Simulation summary

HSE06 (partly with r2SCAN force constants) + T-matrix and Boltzmann transport gives a Pb dopant on a Ga site (PbGa) in wurtzite GaN [P6₃mc] (charge -1, defect conc. 1E20 cm-3, w/o free-carrier scattering) (remark: the same calculation in r2SCAN missed its lab check on dopants that give free carriers; the defect's scattering is probably a little low) a mean phonon-defect scattering rate from the force-constant change alone (1 THz) of 0.19 ns⁻¹, a mean phonon-defect scattering rate from the force-constant change alone (1.5 THz) of 1.1 ns⁻¹, a mean phonon-defect scattering rate from the force-constant change alone (2 THz) of 5.2 ns⁻¹, a mean phonon-defect scattering rate from the force-constant change alone (3 THz) of 130 ns⁻¹, a mean phonon-defect scattering rate from the force-constant change alone (4 THz) of 84 ns⁻¹ and a mean phonon-defect scattering rate from the force-constant change alone (6 THz) of 55 ns⁻¹.

r2SCAN + T-matrix and Boltzmann transport predicts that an Ir dopant on a C site (IrC) in 4H-SiC (4H phase, Ir displaced from the quasi-cubic C site on relaxation, -1 charge state, 1×10²⁰ defects per cm³, without phonon-electron scattering) (remark: this method missed its lab check on dopants that give free carriers; the defect's scattering is probably a little low) has a mean phonon-defect scattering rate from the force-constant change alone (2 THz) of 0.22 ns⁻¹, a mean phonon-defect scattering rate from the force-constant change alone (3 THz) of 1.2 ns⁻¹, a mean phonon-defect scattering rate from the force-constant change alone (4 THz) of 4.7 ns⁻¹, a mean phonon-defect scattering rate from the force-constant change alone (6 THz) of 46 ns⁻¹, a mean phonon-defect scattering rate from the force-constant change alone (8 THz) of 150 ns⁻¹ and a mean phonon-defect scattering rate from the force-constant change alone (12 THz) of 110 ns⁻¹.